{"formula": "SnSi3 (tin silicide)", "sg": "P1", "xc": "SCAN0", "median photon energy hν for optical transitions [eV]": 3.987}
{"formula": "Cs2Na4CuAgO4", "sg": "Cmmm", "xc": "r2SCAN", "median photon energy hν for optical transitions [eV]": 6.077, "mixing energy relative to CsNa2CuO2 and CsNa2AgO2 in the I4/mmm structure [meV per atom]": 3.235}
{"formula": "RuAl3", "sg": "P42/mnm", "xc": "mBJ", "median photon energy hν for optical transitions [eV]": 2.940}
{"formula": "selenium dioxide", "sg": "Pmc21", "xc": "RS-DDH", "median photon energy hν for optical transitions [eV]": 9.512}
{"formula": "K3NaH4S4", "sg": "P1", "xc": "evGW0@r2SCAN", "median photon energy hν for optical transitions [eV]": 11.18}
{"formula": "Ge2Mg2SeS2Te", "sg": "Cm", "xc": "B3LYP", "median photon energy hν for optical transitions [eV]": 4.316}
{"formula": "Ca2AgAu3Si2S8", "sg": "P2", "xc": "r2SCAN0", "median photon energy hν for optical transitions [eV]": 7.659}
{"formula": "KNaCdPbS4", "sg": "C2", "xc": "MS2", "median photon energy hν for optical transitions [eV]": 5.404}